DFT results

With DFT (PBEsol), we obtain for vanadium- and nitrogen-doped tetragonal HfO2 (space group P42/nmc) with V on 12.5% of the cation sites and N on 6.25% of the anion sites (unstressed, disorder represented by a single Hf28V4O60N4 quasirandom cell) (remark: not checked against measurements; the tetragonal cell is distorted, and is tetragonal only on average) a mean optical dielectric constant of 5.66.
With DFT-LDA, we obtain for tetragonal (P42/nmc) ZrO2 with C on 3.12% of the anion sites and compensating vacancies on 3.12% of the O sites (stress-free, Zr32C2O60 cell) (remark: not checked against measurements) a mean optical dielectric constant of 5.92.
With r²SCAN+rVV10, we obtain for monoclinic P21/c ZrO2 co-doped with Y (6.25%) and W (3.12%) on the cation sublattice (unstressed, disorder represented by a single Zr29Y2WO64 quasirandom cell) (remark: not checked against measurements) a mean optical dielectric constant of 4.91.
With DFT-LDA, we obtain for HfO2 in the tetragonal P42/nmc phase with 3.12% silicon and 3.12% cerium substitution on the cation sublattice (unstressed, disorder represented by a single Hf30SiCeO64 quasirandom cell) (remark: not checked against measurements; the tetragonal cell is distorted, and is tetragonal only on average) a mean optical dielectric constant of 5.19.
Calculations on P42/nmc tetragonal HfO2, Ba on 6.25% of cation sites, compensating O vacancies on 3.12% of O sites (epitaxially strained to the (111) plane of the polar phase at +2% biaxial strain, in its own lowest-energy orientation, single Hf30Ba2O62 SQS) with DFT-LDA (remark: not checked against measurements; the tetragonal cell is distorted, and is tetragonal only on average) yield a mean optical dielectric constant of 5.06.
With HSE06 hybrid DFT, we obtain for HfO2 (polar orthorhombic, No. 29) doped with Al and P on 3.12% and 3.12% of the cation sites respectively (unstressed, disorder represented by a single Hf30AlPO64 quasirandom cell) (remark: not checked against measurements; a more distorted form of the stress-free polar phase is lower) a mean optical dielectric constant of 4.32.
Calculations on HfO2 in the tetragonal P42/nmc phase with 9.38% lanthanum and 9.38% vanadium substitution on the cation sublattice (unstressed, disorder represented by a single Hf26La3V3O64 quasirandom cell) with DFT-LDA (remark: not checked against measurements; the tetragonal cell is distorted, and is tetragonal only on average) yield a mean optical dielectric constant of 5.43.
Calculations on tetragonal (P42/nmc) Hf0.75Zr0.25O2 with Ba on 6.25% of the cation sites and compensating vacancies on 3.12% of the O sites (stress-free, one quasi-random Hf23Zr7Ba2O62 cell) with HSE06 hybrid DFT (remark: not checked against measurements; the tetragonal cell is distorted, and is tetragonal only on average) yield a mean optical dielectric constant of 4.42.
With r²SCAN+rVV10, we obtain for P42/nmc tetragonal Hf0.5Zr0.5O2, Pr on 18.8% of cation sites, compensating O vacancies on 4.69% of O sites (unstressed, disorder represented by a single Hf13Zr13Pr6O61 quasirandom cell) (remark: not checked against measurements; the tetragonal cell is distorted, and is tetragonal only on average; the cell is held, and may deform if free; nearer to cubic than to tetragonal) a mean optical dielectric constant of 4.78.